Computed values

We ran r2SCAN+rVV10 on the (101̄1) rhombohedral Bi₂SF₄ surface (#160) and found that its surface energy per unit area is 0.5 J/m². When the (031) orthorhombic Ta₈MoGa₂Ge surface (#66) is calculated with r²SCAN, the surface energy per unit area is 2.2 J/m². We ran GGA-PBEsol on the (110) monoclinic Y₂MnO₅ surface (#12) and found that its surface energy per unit area is 1.3 J/m². We ran r²SCAN on the (201) tetragonal HfTiNi₂Ge₂ surface (#115) (no spin) (remark: may be polar) and found that its surface energy per unit area is 2.3 J/m². We ran r2SCAN+U on the (021) orthorhombic MnPdPt₂O₆ surface (#65) and found that its surface energy per unit area is 1.4 J/m². We ran r²SCAN on the (202̄1) hexagonal Ir₂Si₃ surface (#194) and found that its surface energy per unit area is 1.5 J/m². We ran r²SCAN on the (111) surface of Ca3Mg5Zn10 (Cc) and found that its surface energy per unit area is 0.9 J/m². When the (331) cubic InAl₃Sb₄ surface (#215) is calculated with r2SCAN+rVV10 (remark: may be polar), the surface energy per unit area is 0.8 J/m². When the (112̄0) hexagonal GaGeSe surface (#186) is calculated with r2SCAN+D4, the surface energy per unit area is 0.8 J/m². When the (101̄3) trigonal Sr₅Ta₄O₁₅ surface (#164) is calculated with r2SCAN+rVV10, the surface energy per unit area is 1.3 J/m². We ran r²SCAN on the (110) tetragonal Cu₂InBSe₄ surface (#82) and found that its surface energy per unit area is 0.3 J/m². When the (11-21) surface of NdCu2BS4 (P3121) is calculated with r²SCAN, the surface energy per unit area is 0.7 J/m². We ran GGA-PBEsol on the (221) cubic Sc₃GaB surface (#221) and found that its surface energy per unit area is 1.3 J/m². When the (110) surface of CaH2 (P42/mnm) is calculated with r²SCAN, the surface energy per unit area is 0.5 J/m². We ran r²SCAN on the (101) tetragonal Li₂WSiN₄ surface (#82) and found that its surface energy per unit area is 1.5 J/m². When the (001) triclinic Fe₂CoAs₂P₄ surface (#2) (no spin) is calculated with r²SCAN, the surface energy per unit area is 1.3 J/m². When the (011) surface of Ba3Si4H2 (C2/c) is calculated with r²SCAN, the surface energy per unit area is 0.4 J/m². We ran r²SCAN on the (010) monoclinic Na₂InAlSn₄ surface (#5) (remark: may be polar) and found that its surface energy per unit area is 0.6 J/m². When the (101̄0) rhombohedral Pd₂H₃ surface (#167) is calculated with r²SCAN, the surface energy per unit area is 0.5 J/m². We ran r2SCAN+rVV10 on the (202̄1) trigonal BaCa₂P₂ surface (#164) and found that its surface energy per unit area is 0.8 J/m². When the (102̄) monoclinic Co₂Al₉ surface (#14) (no spin) is calculated with r²SCAN, the surface energy per unit area is 1.5 J/m². We ran r²SCAN on the (001) tetragonal Li₂Ti₃Pd₂AuIn₂Al surface (#119) and found that its surface energy per unit area is 1.7 J/m². When the (121) tetragonal Be₂GeSe₄ surface (#82) is calculated with r2SCAN+rVV10 (remark: may be polar), the surface energy per unit area is 0.8 J/m². When the (0001) rhombohedral CsSr₂As surface (#166) (another cut) is calculated with r2SCAN+rVV10, the surface energy per unit area is 0.2 J/m². We ran r²SCAN on the (101̄4) rhombohedral barium sulfite surface (#160) (remark: may be polar) and found that its surface energy per unit area is 0.5 J/m². When the (310) monoclinic Mg₄Ti₅N₉ surface (#12) is calculated with r²SCAN, the surface energy per unit area is 1.2 J/m². When the (0001) rhombohedral AgScSe₂ surface (#166) is calculated with r²SCAN, the surface energy per unit area is 0.4 J/m². We ran r²SCAN on the (101̄) monoclinic KNbS₂ surface (#11) and found that its surface energy per unit area is 0.2 J/m². We ran r²SCAN on the (021) orthorhombic Hf₂TiPt₃Zn₃ surface (#63) and found that its surface energy per unit area is 1.8 J/m². When the (110) orthorhombic Pd₂Pt surface (#71) is calculated with r2SCAN+rVV10, the surface energy per unit area is 2.0 J/m². We ran r2SCAN+U on the (101̄4) rhombohedral NiSi(BO₃)₂ surface (#148) and found that its surface energy per unit area is 1.0 J/m². When the (010) orthorhombic VMn₂Co₃Ge₂Si surface (#38) is calculated with r²SCAN, the surface energy per unit area is 1.7 J/m².